Computed values

We ran harmonic transition-state theory on r2SCAN+rVV10//rev-vdW-DF2 on the reaction Ru(tmm)* → Ru(CH2C(CH)CH2)* + H* on Ru(10-11) (tmm: trimethylenemethane) (remark: the same calculation in rev-vdW-DF2 missed its lab check on barriers) and found that its log10 of the forward rate coefficient in s⁻¹ at 200 °C is 9.7, its log10 of the forward rate coefficient in s⁻¹ at 300 °C is 10.3, its log10 of the forward rate coefficient in s⁻¹ at 400 °C is 10.7 and its log10 of the reverse reaction rate per site in s⁻¹ at unit coverages and 300 °C is 6.7.
We ran DFT-r2SCAN on interfacial Pd in the Cu(111)/Si3N4(0001) coincidence interface (beta polymorph of Si3N4) (one solute atom per 0.50 nm², matched at 9:1 surface cells, rotated by 0°, Si3N4 strained by -0.3% and -0.3%) (remark: this method missed its lab check; an idealized interface, with no sites tried inside the Si3N4; the conductor would break within itself first; the fracture surfaces are metastable) and found that its Rice-Wang ΔW_sep per solute, solute retained on the cleaved Cu surface (< 0 embrittling) is -0.01 eV and its ΔW_sep (solute on the Cu fracture surface) is 0.00 J/m².
We ran harmonic transition-state theory on r2SCAN+rVV10//rev-vdW-DF2 on the reaction Al(C2H5)3* + ScBr3* → Al(C2H5)3Br* + ScBr2* on the Al/Sc-terminated Al3Sc(111) surface (remark: the same calculation in rev-vdW-DF2 missed its lab check on barriers; the saddle is only one stage's, and another may be higher; DFT didn't follow the whole path) and found that its log₁₀(k1/s⁻¹), forward step, per site with θ = 1 for each adsorbed reactant, T = 200 °C is -4.0, its log₁₀(k1/s⁻¹), forward step, per site with θ = 1 for each adsorbed reactant, T = 300 °C is -1.3, its log₁₀(k1/s⁻¹), forward step, per site with θ = 1 for each adsorbed reactant, T = 400 °C is 0.6 and its log10 of the reverse reaction rate per site in s⁻¹ at unit coverages and 300 °C is 8.0.
We ran LAK on substitutional N on the O site in a Mo(110)/monoclinic HfO2(010)/Mo(110) stack with 5.6 excess O atoms per nm² (9.9 Å from the electrode's outer plane at interface 1, in the monoclinic HfO2, at a site bonded to 3 Hf, 9.4×10¹³ per cm²) (remark: one site in one model) and found that its formal charge state of the defect at the electrode's EF is -1 e, its electron transfer to the electrode from the defect (QTAIM/Bader), number of electrons is -0.39 and its Bader charge of the N atom is -1.72 e.
When the N(i)-H(i) complex in monoclinic hafnium dioxide (#14) (net spin 0 μB at charge +2 and 1 μB at charge +1, in a metastable form at charge +1) is calculated with DFT-r2SCAN (remark: a lower electronic state was found; one charge is never the lowest (negative U); one vibration describes it poorly; from an extrapolated curve; such barriers missed their lab check, and real ones can be far lower), the ΔEb for electron capture, q = +2 (classical, from potential energy curves along the configuration coordinate) is 0.19 eV.
When the reaction O-H* + Ru(chd)(CO)3 → O-Ru(CO)3(chd·H)* (Ru(chd)(CO)3 = tricarbonyl(1,3-cyclohexadiene)ruthenium) at a full inhibitor layer of butylphosphonic acid (bound by BuPO3H2 + OH* → PC4H10O3* + H2O; 3.4 per nm²), less one molecule per cell, on amorphous SiO2 with 4.1 OH per nm² (1.45 nm² cell) is calculated with ωB97M-V//r2SCAN+rVV10 (remark: not checked against measurements; one patch of a glass that a learned potential made; the slab has a lower form), the ΔE‡ relative to the separated reactants is 1.81 eV, the activation barrier from the adsorbed state is 2.75 eV, the transition-state destabilization by the inhibitor (positive if raised), inhibited minus uninhibited surface at their respective best sites is 1.91 eV and the reaction energy with the products still adsorbed, referenced to the separated reactants is 0.29 eV.
When the gas-phase dissociation AlH2(NHMe) → AlH(NHMe) + H is calculated with ωB97M-V//ωB97X-D3(BJ) (remark: not checked against measurements), the bond dissociation energy at 0 K is 3.72 eV.
We ran ωB97M-V/C-PCM//B3LYP-D4 with no outer waters and a literature proton hydration energy on the aqueous half-reaction [Ir(OH)2(H2O)4]²⁺ + e⁻ ⇌ [Ir(OH)2(H2O)4]⁺ (remark: the same calculation in ωB97M-V/SMD missed its lab check) and found that its standard reduction potential E° versus the standard hydrogen electrode is 1.69 V.